LDA predicts that polar orthorhombic (Pca21) Hf0.5Zr0.5O2 with Fe on 6.25% of the cation sites and compensating vacancies on 1.56% of the O sites (stress-free, one quasi-random Hf15Zr15Fe2O63 cell) has an ε_r^S (static, mean) of 24.6, an ε_11^S (static, a = long axis) of 20.7, a static dielectric constant along b at fixed strain of 25.7 and a static dielectric constant parallel to the polarization axis c at constant strain of 27.4.